{"compound": "zircon-type ZrSiO4", "system": "N at the O position (N(O)), charge +3, spin 1, about C1 symmetry, nucleus: N with 1 O at 1.29 Å and 2 Zr at 2.54 to 2.89 Å, part of the defect and with the most spin", "method": "HSE06 hybrid DFT", "remark": "this charge is never the stable one; a lower, rearranged state exists", "¹⁴N isotropic hyperfine coupling constant [MHz]": 29.7, "¹⁴N anisotropic hyperfine constant b (A∥ = a + 2b) [MHz]": -21.8, "¹⁴N nuclear quadrupole coupling constant [MHz]": 2.41, "η_EFG": 0.48, "Voronoi spin population of the atom [electrons]": 1.504, "s-orbital spin population in the atom's PAW sphere [electrons]": 0.040}
{"compound": "bare Pt(111)", "system": "ordered monolayer of the alkyne C14H26 (R-C≡CH → RCC* + ½ H2, R = dodecyl), 3.75 molecules per nm², 1 per cell", "method": "optB88-vdW on rev-vdW-DF2 geometries", "remark": "not checked against measurements; noisy by about 0.05 eV", "bare-surface work function Φ_0 [eV]": 6.00}
{"compound": "Ru(acac)2(CO)2 adsorbed on Ru(10-15) precovered with 4.1 CH3 per nm²", "system": "1.69 nm² cell, acac: acetylacetonate", "method": "rev-vdW-DF2", "Bader net charge Q_ads [e]": -1.41, "change in work function due to adsorption [eV]": -0.27, "highest adsorbate normal-mode frequency (harmonic approximation) [1/cm]": 3111}
{"compound": "TiO2", "space_group": "P42/mnm", "system": "rutile-type structure, in shear on (010) along [001], other stresses relaxed", "method": "RPBE", "remark": "not checked against measurements; in r2SCAN an instability sets in before the peak", "shear strain (engineering) at peak stress [%]": 31.5}
{"compound": "MgCl2 on GaS (antiparallel heterobilayer, AbbA CbA stacking)", "system": "sites lettered from the bottom, anions in capitals, strained to a common lattice", "method": "DFT-LDA", "remark": "not checked against measurements", "ΔE vs. AbbA BaC stacking [meV per unit cell]": 1.44, "d_int (distance between the layers' facing atomic planes) [Å]": 3.020, "electrostatic potential of the top vacuum region relative to the bottom one [mV]": 134.5, "rigid-layer shear mode frequency [1/cm]": 18.4, "layer-breathing phonon frequency with the layers treated as rigid [1/cm]": 35.7}
{"compound": "Mo_6 on TiN(111):NH, with NH in all sites of the next N layer", "method": "r²SCAN+rVV10", "remark": "an idealized termination; this method missed its lab check; reactions weren't searched for, so a lower one may exist", "energy difference E(surface bonds broken) − E(lowest intact form) [eV]": -7.32}
{"compound": "Al0.25Ga0.75N grown pseudomorphically on GaN(0001)", "system": "N atom (bonded to 4 Ga at 1.92 to 1.97 Å; 3.2 Å from the defect's centre; 4.2 Å into the GaN from the interface at the Ga face (0001) of GaN) at an N vacancy (charge -1; 4.2 Å into the GaN from the interface at the Ga face (0001) of GaN) in a stack", "method": "PBEsol ΔSCF on HSE06 geometries", "remark": "atoms' shifts narrowly missed their lab check; one small model of the interface; the alloy is an ordered stand-in", "change in the same atom's N 1s binding energy on introducing the defect [eV]": -0.56, "initial-state component of the N 1s CLS vs. the same atom in the defect-free cell [eV]": -0.44, "core-hole screening contribution to the N 1s shift with respect to the same atom in the absence of the defect [eV]": -0.12}
{"compound": "BPSG oxide with atomic ratios B/Si = 3/14 and P/Si = 2/14 (simulation cell Si28B6P4O75)", "system": "reaction P=O + HCl → P(Cl)-OH of one molecule with one P=O bond, at the bond with the lowest transition state found", "method": "rev-vdW-DF2 on r²SCAN+rVV10 geometries", "remark": "barely checked against measurements; the glass is a bond-switching model; probably about 0.2 eV too low, to judge by coupled cluster on molecules; the molecule may have easier ways to react", "reaction barrier measured from the molecule's most stable state beside the bond [eV]": 1.02}
{"compound": "hydrogenated amorphous silicon carbonitride (SiCN:H) with 21% H (modelled as Si46N32C26H28)", "system": "one Kr atom, at one cell's bottleneck, in a ring of 10 Si, 7 C and 3 N atoms, centred 1.73 Å from the nearest atom of the undisturbed glass, closest contact Kr to H 2.34 Å", "method": "PBE0-D3(BJ) on r²SCAN+rVV10 geometries", "remark": "not checked against measurements; the glass is a bond-switching model; counted from a lower form of the glass", "percolation barrier for diffusion through the glass, measured from the deepest site [eV]": 1.32}
{"compound": "Si3Ge (P-4m2) at a substitutional Tl doping level of 1.5×10²¹/cm³ (4.17% of Si positions)", "system": "ordered alloy, periodic array of neutral dopants, site beside 2 Si and 2 Ge, at the undoped r2SCAN lattice, site symmetry mm2, no spin-orbit coupling", "method": "LAK on r²SCAN geometries", "remark": "the same calculation in HSE06 missed its lab check; another form is close in energy, and other methods may prefer it; the band is ill-defined at some k-points; the mass is rough, as the band is strongly mixed", "hole optical effective mass [m0]": 0.403, "unscreened plasma energy ħω_p [eV]": 2.27}
{"compound": "w-aluminum nitride", "system": "Si–S complex (Si(Al)–S(N)), charge +1, spin 1/2, about Cs symmetry, nucleus: Al with 4 N at 1.88 to 1.94 Å, 2.65 Å from the atom with the most spin, mean of 2 alike", "method": "PBEsol on HSE06 geometries", "²⁷Al quadrupolar coupling constant [MHz]": 3.51, "Voronoi spin population of the atom [electrons]": 0.073}
{"compound": "diamond (carbon)", "system": "C–Ge complex (C(i)–Ge(C)), charge -2, Cs symmetry, local vibrational mode: the 2nd highest of 5 found about its light atoms", "method": "RPBE at r²SCAN's lattice", "remark": "the defect has a further local mode, which wasn't calculated", "mode frequency (harmonic) [1/cm]": 1631}
{"compound": "amorphous Ga-Zn oxide (Ga:Zn = 2:1)", "system": "Zn atom (bonded to 4 O; 3.32 Å from the defect) at interstitial H (charge +1; as a hydroxyl; nearest metals Ga at 2.3 Å, Zn at 2.6 Å, Zn at 2.6 Å, Ga at 3.0 Å and Zn at 3.3 Å)", "method": "r2SCAN meta-GGA", "remark": "not checked against measurements; a learned potential made the glass; without the cell's charged background, about 0.2 eV higher per unit of positive charge; with the core hole its sign may differ", "initial-state Zn 1s core-level binding energy shift relative to the Zn average in the defect-free film [eV]": -0.32, "initial-state contribution to the Zn 1s binding energy shift, referenced to the same atom with no defect present [eV]": -0.08}
{"compound": "gaseous Hf(NMe2)3(OEt)", "system": "name: tris(dimethylamido)(ethoxo)hafnium", "method": "G0W0@ωB97X-D3(BJ)//ωB97X-D3(BJ)", "remark": "not checked against measurements", "ionisation energy of occupied level 13, counted from the highest, degenerate levels grouped [eV]": 15.8, "ionisation energy of occupied level 14, counted from the highest, degenerate levels grouped [eV]": 19.6, "ionisation energy of occupied level 15, counted from the highest, degenerate levels grouped [eV]": 20.0, "ionisation energy of occupied level 16, counted from the highest, degenerate levels grouped [eV]": 22.6, "ionisation energy of occupied level 17, counted from the highest, degenerate levels grouped [eV]": 23.6, "ionisation energy of occupied level 18, counted from the highest, degenerate levels grouped [eV]": 26.8}
{"compound": "3C-silicon carbide", "space_group": "F-43m, cubic", "system": "B–B complex (B(Si)–B(Si)), 3C polytype, charge -1, spin 1/2, about Cs symmetry, nucleus: B with 4 C at 1.67 to 1.79 Å, part of the defect, 1.67 Å from the atom with the most spin", "method": "PBEsol on HSE06 geometries", "a_iso(¹¹B) [MHz]": -13.4, "b(¹¹B) (A∥ = a + 2b) [MHz]": 1.23, "¹¹B quadrupolar coupling constant C_Q [MHz]": -0.59, "Voronoi spin population of the atom [electrons]": 0.003}
{"compound": "amorphous phase of In-Ga-Zn-O with 3:1:2 cation stoichiometry", "system": "O atom (bonded to 3 In and 1 Zn; 2.76 Å from the defect) at an O vacancy holding one H (charge -1; as H on metal; the missing O was bonded to 1 In, 1 Ga and 2 Zn; nearest metals Ga at 2.0 Å, Zn at 2.1 Å, Zn at 2.1 Å, In at 2.5 Å and Ga at 3.3 Å)", "method": "r2SCAN meta-GGA", "remark": "not checked against measurements; a learned potential made the glass; it may ionize in a larger cell; metals trap two of the electrons, and in HSE06 such forms are almost never as stable as charge +1; without the cell's charged background, about 0.2 eV higher per unit of positive charge; with the core hole its sign may differ", "initial-state O 1s core-level binding energy shift relative to the O average in the defect-free film [eV]": -0.04, "initial-state contribution to the O 1s binding energy shift, referenced to the same atom with no defect present [eV]": -0.26}
{"compound": "titanium-doped HfO2, orthorhombic, space group Pbcn (No. 60), 12.5% cation-site doping", "system": "clamped to the polar phase's (111) plane at +2% biaxial strain, in its own lowest orientation, one quasi-random Hf28Ti4O64 cell", "method": "DFT (PBEsol)", "remark": "not checked against measurements", "relative energy (polar Pca2_1 film = 0) [meV per formula unit]": 16.6}
{"compound": "Ti vacancy in a stack of amorphous ZrO2 between TiN(001) electrodes with 5.2 more O per nm²", "system": "in the electrode's outer plane at interface 1, at a site bonded to 5 N + 1 O, 8.6×10¹³ per cm²", "method": "HSE06 hybrid DFT", "remark": "one site in one model; includes another atom's leaving its site; includes a wider rearrangement of the stack; a hybrid's energy for a metal is a doubtful reference; not checked against measurements", "formation energy at the electrode Fermi level, referenced to hcp Ti [eV]": 4.35}
{"compound": "bare, unpassivated (001) surface of the C54 polymorph of TiSi2", "system": "Hf atom (bonded to H, 3 N and C, and to 2 Si of the surface) of intact adsorbed HfCp(NMe2)3, coverage 0.64 per nm²", "method": "r²SCAN on r²SCAN+rVV10 geometries", "remark": "the thin slab distorts; the surface is metastable, as it has a lower form; partly dissociated, with a bond stretched by over 18%; at best metastable, as a reacted form is lower", "ground-state QTAIM charge of Hf [e]": 2.11, "Bader charge of Hf with the core hole (hole charge included) [e]": 1.81, "core-hole-induced increase in the adsorbate's Bader electron count (overestimates CT)": 1.08}
{"compound": "rutile tin dioxide", "system": "vacancy–Ta complex (Vac(Sn)–Ta(Sn)), charge -2, spin 1/2, about C1 symmetry, nucleus: O with 3 Sn at 2.07 to 2.08 Å, 2.63 Å from the atom with the most spin", "method": "HSE06 hybrid DFT", "isotropic hyperfine interaction with the oxygen-17 nucleus [MHz]": -12.6, "anisotropic part b of the ¹⁷O hyperfine interaction (A∥ = a_iso + 2b) [MHz]": -11.2, "eQV_zz/h at the ¹⁷O nucleus [MHz]": 5.89, "η_EFG": 0.10, "Voronoi spin population of the atom [electrons]": 0.059, "s-orbital spin population in the atom's PAW sphere [electrons]": 0.002}
{"compound": "Ni3Si (trinickel silicide)", "space_group": "Pm-3m, cubic", "system": "In at the Ni position (In(Ni))", "method": "r2SCAN meta-GGA", "remark": "not checked against measurements", "dissolution energy of In with elemental bulk In and Ni as reference states [eV]": 1.95}
{"compound": "amorphous Ga-Zn oxide (Ga:Zn = 1:2)", "system": "Ga atom (bonded to 4 O at 1.84 to 1.91 Å), defect-free, quenched sample 5", "method": "r2SCAN meta-GGA", "remark": "such values missed their lab check; a learned potential made the glass; the sign means little, as η is near 1", "nuclear quadrupole coupling constant C_Q of ⁷¹Ga [MHz]": 15.2, "quadrupolar asymmetry": 0.97}
{"compound": "an O vacancy with added N near the interface of amorphous SiO2 on amorphous InGaZnO4 (model 2)", "system": "6.6 Å into the amorphous InGaZnO4 from interface 1", "method": "HISS", "remark": "one site in one model; a nearby site is lower; a lower state of another sort isn't counted; a lower structure may be missing; the passivant doesn't stay bonded at the defect; includes a wider rearrangement of the stack; an unsure charge correction; not checked against measurements", "binding energy of N relative to a free N atom (positive if bound), Fermi level at the VBM of amorphous InGaZnO4 [eV]": 10.05}
{"compound": "reaction of the SiCN model cluster Si(CH3)2(NH2)-NHSiH3 with OH⁻ and N(CH3)4⁺ in water that breaks the Si–N bond", "system": "3 further explicit waters, etchant at 1 mol/L, its parts already together, associative path", "method": "ωB97M-V/SMD//B3LYP-D4", "remark": "this method missed its lab check; ωB97M-V's Si-N barriers are far below those from measured etch rates", "largest free energy barrier at 25 °C measured from the reactants or any preceding minimum [kJ mol⁻¹]": 79.5, "common logarithm of the transition-state theory (TST) rate per bond per second with 1 molar pre-associated etchant at 25 °C": -1.1}